{"compound": "H-occupied O vacancy in amorphous Ga-Zn oxide with Ga:Zn = 1:2", "system": "mean over 4 sites with 2 Ga and 1 Zn nearby", "method": "HSE", "remark": "a learned potential made the glass; not checked against measurements", "reaction energy (eV/H) for vacancy filling from gaseous H₂, empty q = 0, filled q = +1, Fermi level pinned at the CBM, negative = favorable [eV]": -0.07, "reaction energy (eV/H) for vacancy filling from gaseous H₂, empty q = +2, filled q = +1, Fermi level pinned at the CBM, negative = favorable [eV]": -1.04}
{"compound": "an O vacancy holding two H in amorphous In-Ga-Zn oxide (In:Ga:Zn = 1:3:2)", "system": "mean over sites", "method": "HSE", "remark": "a learned potential made the glass; not checked against measurements", "reaction energy (eV/H) for vacancy filling from gaseous H₂, empty q = 0, filled q = 0, Fermi level pinned at the CBM, negative = favorable [eV]": 0.27, "reaction energy (eV/H) for vacancy filling from gaseous H₂, empty q = +2, filled q = 0, Fermi level pinned at the CBM, negative = favorable [eV]": -0.03}
{"compound": "O vacancy occupied by two H in amorphous Ga-Zn oxide with Ga:Zn = 5:1", "system": "site average", "method": "DD-PBE0", "remark": "a learned potential made the glass; not checked against measurements", "reaction energy (eV/H) for vacancy filling from gaseous H₂, empty q = 0, filled q = 0, Fermi level pinned at the CBM, negative = favorable [eV]": 0.23, "reaction energy (eV/H) for vacancy filling from gaseous H₂, empty q = +2, filled q = 0, Fermi level pinned at the CBM, negative = favorable [eV]": -0.92}
{"compound": "substitutional hydrogen on an oxygen site, H_O, in amorphous indium gallium zinc oxide (In:Ga:Zn = 10:1:1)", "system": "site average", "method": "HSE", "remark": "a learned potential made the glass; not checked against measurements", "reaction energy (eV/H) for vacancy filling from gaseous H₂, empty q = 0, filled q = +1, Fermi level pinned at the CBM, negative = favorable [eV]": -0.57, "reaction energy (eV/H) for vacancy filling from gaseous H₂, empty q = +2, filled q = +1, Fermi level pinned at the CBM, negative = favorable [eV]": -0.03}
{"compound": "V_O filled by one H in amorphous InGaZnO₄ (cooling rate = 3 K/ps)", "system": "mean over 3 sites with 1 In + 1 Ga + 2 Zn around the site", "method": "HSE", "remark": "a learned potential made the glass; not checked against measurements", "reaction energy (eV/H) for vacancy filling from gaseous H₂, empty q = 0, filled q = +1, Fermi level pinned at the CBM, negative = favorable [eV]": -0.54, "reaction energy (eV/H) for vacancy filling from gaseous H₂, empty q = +2, filled q = +1, Fermi level pinned at the CBM, negative = favorable [eV]": -0.40}
{"compound": "an O vacancy holding two H in amorphous In-Ga-Zn oxide (In:Ga:Zn = 3:1:2)", "system": "mean over sites", "method": "r²SCAN", "remark": "a learned potential made the glass; not checked against measurements", "reaction energy (eV/H) for vacancy filling from gaseous H₂, empty q = 0, filled q = 0, Fermi level pinned at the CBM, negative = favorable [eV]": 0.26, "reaction energy (eV/H) for vacancy filling from gaseous H₂, empty q = +2, filled q = 0, Fermi level pinned at the CBM, negative = favorable [eV]": 0.46}